1. gaseous AsH2(iPr), name: isopropylarsine: G0W0@ωB97X-D3(BJ)//ωB97X-D3(BJ) (remark: not checked against measurements) vertical ionization energy from occupied level 11 (counted from the HOMO, degenerate levels as one) 20.5 eV, vertical ionization energy from occupied level 12 (counted from the HOMO, degenerate levels as one) 22.5 eV, vertical ionization energy from occupied level 13 (counted from the HOMO, degenerate levels as one) 25.1 eV